First-principles data

compound	space group	case	method	remark	result
bridged organosilica glass (SiCOH) with 25% CH2 and 75% O bridges (simulated as Si32C16O48H32)	-	reaction Si-C + HCl → Si-Cl + H-C of one molecule with one Si-C bond, at one 1.84 Å bond picked as typical, with the attacked Si bonded to 3 O and 1 C, and the leaving C to 2 H and 2 Si at angles of 105°, 106° and 132° to the bond	PBE0-D3(BJ) on r2SCAN+rVV10 geometries	the glass is a bond-switching model	calculated band gap Eg at Γ of the pristine host (no molecule present) 7.17 eV; calculated Eg(Γ) of the cell in the reactant complex 7.19 eV; calculated Γ-point band gap of the cell at the transition state 6.15 eV; calculated Eg (supercell, Γ, product state) 7.03 eV
the gas-phase dissociation Ti(NMe2)4⁺ → Ti(NMe2)3 + NMe2⁺	-	-	ωB97M-V//ωB97X-D3(BJ)	not checked against measurements; a ground state's spin is unsure; the ion is taken intact, though it has a lower isomer	D(0 K) 5.27 eV
β-N4Si3	#176	O_N–v_Si complex, charge -3, Cs symmetry, local vibrational mode: the only one found about its light atoms, in a phonon gap	r²SCAN	further local modes may be missing; may lie within the host's longitudinal optical band	kinetic energy fraction of the mode localized on a Si neighbor at 1.63 Å from the defect O 0.23; kinetic energy fraction of the mode localized on a Si neighbor at 1.62 Å from the defect O 0.21; fractional contribution of the defect's oxygen atom to the kinetic energy of the mode 0.15
gaseous MoCpH(CO)⁺	-	doublet, cation of: carbonyl(cyclopentadienyl)hydridomolybdenum	ωB97X-D3(BJ)	-	Hirshfeld spin on the terminal H bound directly to the central Mo 0.00; Hirshfeld spin density on the CO ligand 0.12
transition state for gas-phase oxidative addition of HCl to Ru(CH2CHCHCH2)(CO)2 to give RuH(CH2CHCHCH2)Cl(CO)2	-	singlet path	ωB97X-D3(BJ)	-	r_Cl–H (breaking bond) 1.63 Å; MBO of the breaking Cl–H bond 0.38; Ru···Cl separation in the nascent bond 2.49 Å; Mayer bond order (MBO) of the Ru–Cl bond being formed 0.60; Ru···H separation in the nascent bond 1.66 Å; Mayer bond order (MBO) of the Ru–H bond being formed 0.50
fluorinated monoclinic HfO2(-111), with 18.3 F per nm²	-	reaction Hf* + 4 F* + 2 HCOOH(g) → Hf vacancy + HfF2(HCOO)2(g) + 2 HF(g) at a top Hf atom (originally bonded to already come out onto the surface, 6.3 Å from its site, and has 6 F), in a rebuilt form of the surface, 1.31 nm² cell	HSE06-D3(BJ)//r2SCAN+rVV10	r2SCAN+rVV10 missed its lab check on which materials etch; the surface has many rebuilt forms, and lower ones may exist; the surface is metastable, as it has a lower form	overall reaction energy, normalized per atom removed 2.98 eV
transformation of H2O2 plus Si(OH)(SiH3)2(OSiH3) into H2O plus Si(OH)(SiH3)(OSiH3)2 under aqueous conditions	-	undissociated molecules at 1 mol/L in pure water, no explicit solvent	ωB97M-V/SMD//B3LYP-D4	checked against only a few measurements	reaction free energy at 25 °C -546.3 kJ/mol; reaction energy (electronic, no ZPE or thermal corrections) -563.4 kJ/mol
gas-phase reaction SbHMe2 → SbMe2 + H	-	-	a collision-limit estimate on ωB97M(2)//PBE0-D3(BJ)	not checked against measurements	log10 of an upper bound on the high-pressure rate constant in s⁻¹ at 200 °C -14.4; log10 of an upper bound on the high-pressure rate constant in s⁻¹ at 300 °C -9.0; log10 of an upper bound on the high-pressure rate constant in s⁻¹ at 400 °C -5.3
Ni5Ga3	Cmmm	averaged over orientations, single crystal with fully diffuse surfaces, with the a axis shorter than b	PBEsol + a Boltzmann size-effect model	not checked against measurements; its bulk resistivity comes from a calculation that missed its lab check	resistivity of a 5 nm wide square wire at 295 K 39.9 micro-ohm cm; resistivity of a 10 nm wide square wire at 295 K 26.6 micro-ohm cm; resistivity of a 20 nm wide square wire at 295 K 19.8 micro-ohm cm; resistivity of a 50 nm wide square wire at 295 K 15.9 micro-ohm cm
the aqueous cleavage of the Si-O bond of Si(OH)3-OSi(OH)3 (a cluster model of SiO2) by NH3	-	3 further explicit waters, etchant at 1 mol/L, associative path	r2SCAN-D4/SMD//B3LYP-D4	this method missed its lab check	effective activation Gibbs energy at 25 °C (maximum rise above the lowest preceding minimum, reactants included) 88.1 kJ/mol; log10(k_Eyring/s⁻¹) per bond at 25 °C with 1 mol/L etchant -2.6
thermal Ir ALD process (precursor: (1,5-cyclooctadiene)(ethylcyclopentadienyl)iridium(I), reactant: H2O2, substrate: Ir(111))	-	doses: 10 Pa for 2 s then 100 Pa for 10 s, with 5 s purges, cod: 1,5-cyclooctadiene	a mean-field microkinetic model on rev-vdW-DF2 (worse than guessing on published processes)	this model missed its lab check; the model has no sink for the precursor's carbon, so any that stays limits growth; etching; that may be false, as this functional puts deposition too far uphill; the outcome rests on a by-product's vapour pressure, which is very unsure; etching may be this functional's error	net Ir gain per ALD cycle at a substrate temperature of 400 °C -5.6 atoms/nm²
zircon-type HfO4Si	-	v_Si, charge -2, spin 1, about C2 symmetry, nucleus: Si with 4 O at 1.62 to 1.63 Å, 3.73 Å from the atom with the most spin, mean of 2 alike	DD-PBE0 on HSE06 geometries	this charge is never the stable one	∫(ρ↑ − ρ↓) dV over the atom's Voronoi cell 0.009 electrons
gas-phase ion-pair formation e⁻ + InCl2(dmp) → InCl(dmp)⁺ + Cl⁻ + e⁻	-	dmp: 3-dimethylaminopropyl	ωB97M-V//ωB97X-D3(BJ)	not checked against measurements	thermochemical threshold at 0 K 6.51 eV
isolated F⁰–Sc⁰ atom pair	-	lowest electronic state found	scalar-relativistic r2SCAN	-	excitation energy from the lowest to the next electron configuration found at 1.5 Å 0.06 eV
InGaZnO4	P2/m	N on O's site next to Si on Ga's site, Ga and Zn ordered in rows, charge +2, C1 symmetry	RPBE at r2SCAN's lattice	-	interatomic distance d_Si–O from the defect Si, averaged over 2 adjacent O atoms 1.659 Å; N–O bond length at the defect 1.605 Å
bare Cu(111) surface	-	bis(ethylcyclopentadienyl)ruthenium adsorbed on a full inhibitor layer of ethanol (bound by EtOH → C2H5O* + ½ H2; 4.7 per nm²), less one molecule per cell,, 1.48 nm² cell	optB88-vdW//r2SCAN+rVV10	not checked against measurements	E_ads of the molecule (negative = bound) -0.93 eV
bare Ru(0001) surface	-	reaction Hf(NMe2)4 → Hf(NMe2)4* (between the inhibitors; Hf(NMe2)4 = tetrakis(dimethylamido)hafnium) at a full inhibitor layer of 1,2,4-triazole (bound by triazole → C2H3N3*; 3.8 per nm²), less one molecule per cell,, 1.57 nm² cell	r2SCAN+rVV10	not checked against measurements; the inhibitors move aside, over an unknown barrier	ΔE, separated reactants → adsorbed products -2.06 eV
perovskite-structured KTaO3	-	(001) film at +3% biaxial strain, space group Amm2, pseudocubic axes a ≤ b, single domain at 0 K and fixed strain	LDA	the same calculation in r2SCAN+rVV10 missed its lab check; the cell is polar, so this may be a frozen ferroelectric's response; the soft mode is very sensitive to the pseudopotentials	static relative permittivity εr (lowest principal value) 24.1; middle eigenvalue of ε_static 33.2; largest principal static dielectric constant 34.6
amorphous SiO2 surface bearing 4.1 OH groups per nm²	-	reaction MoOF4 → MoOF3* + F* at a full inhibitor layer of acetic acid (bound by AcOH + OH* → C2H3O2* + H2O; 3.4 per nm²), 1.45 nm² cell, gas at 10 Pa	transition-state theory on ωB97M-V//r2SCAN+rVV10	not checked against measurements; one patch of a glass that a learned potential made; the product can fall back, so it assumes a further step that takes 1 s; the slab has a lower form; with estimated vibrations	log10 of net reaction events per site per second at 250 °C, disregarding competing reactions -17.7; log10 of net reaction events per site per second at 400 °C, disregarding competing reactions -16.8; log10 of net reaction events per site per second at 550 °C, disregarding competing reactions -16.3
amorphous Ta2O5 with 4.7 OH per nm²	-	reaction O-H* + TaCl5 → O-TaCl4* + HCl (first ligand exchange), 1.27 nm² cell	transition-state theory on HSE06-D3(BJ)//r2SCAN+rVV10	r2SCAN+rVV10 missed its lab check on barriers; one patch of a glass that a learned potential made; other bonds change too; the products lie above the transition state	log10 k_ads→TS (k in s⁻¹) at 100 °C 7.9; log10 k_ads→TS (k in s⁻¹) at 200 °C 9.1; log10 k_ads→TS (k in s⁻¹) at 300 °C 9.9; log10 k_ads→TS (k in s⁻¹) at 400 °C 10.5
Mo	#229	P_i, under 1 bar of P2, if no compound forms	r²SCAN	not checked against measurements	common logarithm of the equilibrium P-to-host atom ratio in solid solution at 100 °C -44.8; common logarithm of the equilibrium P-to-host atom ratio in solid solution at 400 °C -26.9; common logarithm of the equilibrium P-to-host atom ratio in solid solution at 800 °C -18.5
formation of cyclo[C(O)CCHCHCHCCH2CH2]* and H* from cyclo[CCH(O)CH2CH2CCHCHCH]* on the Rh(211) facet	-	-	r2SCAN+rVV10//rev-vdW-DF2	not checked against measurements; the slab's lower magnetic state isn't used	ΔEr (each adsorbed species calculated separately) -0.29 eV
the fifth intermediate in the aqueous cleavage of the Si-N bond of Si(NH2)F2-NHSiH3 (a cluster model of silicon nitride) by F⁻	-	3 further explicit waters, etchant at 1 mol/L, associative path; at this point: adduct	ωB97M-V/SMD//B3LYP-D4	-	WBI of the Si–N bond to the leaving group 0.46; IAO-derived charge of the silicon center 1.91 e; IAO atomic charge on the departing N atom -0.97 e; Wiberg index of the Si–O bond just formed 0.59
fluorinated β-Ga2O3 (010) surface with an F coverage of 11.6 nm⁻²	-	ligand transfer F* + GaCl3 → Cl* + GaFCl2, which hands Cl to a top Ga atom (originally bonded to 3 F and 2 O), 1.37 nm² cell	r2SCAN+rVV10	the ligand ends on another atom; the surface is metastable, as it has a lower form	Cl-Ga distance in the product between the atoms that were meant to bond 3.57 Å